Calculated properties

r2SCAN meta-GGA run on SrCaNBr in R3m finished: formation energy = -1.56 eV/atom
r2SCAN+rVV10 shifted to the HSE06 gap run on rubidium barium magnesium chloride Rb3BaMg2Cl9 in P-3m1 finished: refractive index at 589 nm (across c) = 1.64, refractive index at 589 nm (along c) = 1.66
r2SCAN meta-GGA run on magnesium iridium indium boride Mg2Ir4In2B in I4/mmm finished: interband ε2 (0.5 eV) = 28, interband ε2 (0.75 eV) = 14, interband ε2 (1 eV) = 11, interband ε2 (1.25 eV) = 14, interband ε2 (1.5 eV) = 16, interband ε2 (2 eV) = 16
r2SCAN meta-GGA run on Pt2ZnAl3 in Pmc21 finished: formation energy = -0.83 eV/atom
r2SCAN meta-GGA run on intermetallic MgAu4Zn2 in I4/mmm finished: nearest neighbours (Au–Zn) = 2.73 Å, nearest neighbours (Mg–Au) = 2.73 Å
r2SCAN meta-GGA run on Na2TlIn6 in R-3m finished: absorption of a small sphere in water (400 to 700 nm) = 12 μm²/μm³, absorption of a small sphere in water (700 to 1350 nm) = 2.1 μm²/μm³
r2SCAN meta-GGA run on tantalum sulfide Ta6S in C2/c finished: interband ε2 (3 eV) = 18, interband ε2 (5 eV) = 12
r2SCAN meta-GGA run on B2S3 in Cc finished: bulk over shear modulus = 1.16, longitudinal sound speed = 8.20 km/s, transverse sound speed = 5.19 km/s, mean sound speed = 5.71 km/s, Debye temperature = 701 K, minimum lattice thermal conductivity = 1.8 W/(m K)
HSE06 hybrid DFT run on C10H15AuClOP in P-1 finished: calculated band gap = 4.62 eV
r2SCAN meta-GGA run on Pr2Ni12P7 in P-6 finished: volume = 12.7 Å³/atom
r2SCAN+U run on NaGaNpO5 in C2/c finished: energy above hull = 73 meV/atom, density = 5.95 g/cm³
r2SCAN+rVV10 run on cesium indium bromide Cs2In2Br5 in Ima2 finished: states at the Fermi level = 0.090 per eV per atom